Simulation summary

compound	case	method	remark	minimum segregation energy over all sites, relative to the most stable bulk Rh site (negative if bound) [eV]
sulfur impurity at the Σ5 (310)[001] symmetric tilt boundary in fcc rhodium	boundary loaded with 1.09 solute atoms per nm²	GGA-PBEsol	the same calculation in r2SCAN missed its lab check	-1.90